CHGNet 0.3.0 (machine-learned potential) run on defect chalcopyrite HgGa2S4 (I-4), -1% uniaxial strain along [001] finished: strain energy per atom = 0.101 meV atom⁻¹, longitudinal stress in uniaxial tension (+) or compression (−) = -0.157 GPa
GGA-PBEsol run on WSSe, ultrathin sheet, strained +1% along both in-plane axes finished: strain energy per atom = 2.833 meV atom⁻¹, mean in-plane stress (σxx + σyy)/2 (negative in compression) = 1.627 N/m
PET-OMat-S (machine-learned potential) run on Co3SeSn2Te (R3m), -1.5% equibiaxial strain in (10-10) finished: strain energy per atom = 3.995 meV atom⁻¹, average in-plane stress (tensile positive) = -2.450 GPa
GGA-PBEsol run on gamma-Zn3P2O8, applied [001]–[010] shear of +4.5% finished: strain energy per atom = 2.448 meV atom⁻¹, shear component of the stress tensor = 1.441 GPa
GFN1-xTB (tight binding) run on alpha-Si3N4 (P31c), -2.4% equibiaxial strain in (0001) finished: strain energy per atom = 14.58 meV atom⁻¹, average in-plane stress (tensile positive) = -8.587 GPa
PET-OMat-S (machine-learned potential) run on Ba3AsPO8 (R3m), +4.5% strain along the [0001] axis, no transverse cell relaxation finished: strain energy per atom = 10.36 meV atom⁻¹, longitudinal stress in uniaxial tension (+) or compression (−) = 4.075 GPa
PET-OMAD-S (machine-learned potential) run on ScAlIn2O6 (R3), -1.2% equibiaxial strain in (10-10) finished: strain energy per atom = 2.750 meV atom⁻¹, average in-plane stress (tensile positive) = -3.302 GPa
GGA-PBE run on GeSe2 (I-42d), +4.5% strain along the [001] axis, no transverse cell relaxation finished: strain energy per atom = 4.509 meV atom⁻¹, longitudinal stress in uniaxial tension (+) or compression (−) = 1.328 GPa
SevenNet-l3i5 (machine-learned potential) run on Mg3Zn4S3Se4 (Imm2), -3% equibiaxial strain in (001) finished: strain energy per atom = 8.185 meV atom⁻¹, average in-plane stress (tensile positive) = -1.932 GPa
SevenNet-l3i5 (machine-learned potential) run on PbCd2S3 (Cc), -3.6% strain along the [010] axis, no transverse cell relaxation finished: strain energy per atom = 6.617 meV atom⁻¹, longitudinal stress in uniaxial tension (+) or compression (−) = -2.014 GPa
EDIP (force field) run on 27R-SiC (R3m), -2.4% uniaxial strain along [1-100], other dimensions held finished: strain energy per atom = 8.369 meV atom⁻¹, longitudinal stress in uniaxial tension (+) or compression (−) = -10.90 GPa
GGA-PBE run on ordered Ge0.2Si0.8C (Cm), -1.5% axial strain in the [010] direction finished: strain energy per atom = 3.458 meV atom⁻¹, longitudinal stress in uniaxial tension (+) or compression (−) = -6.750 GPa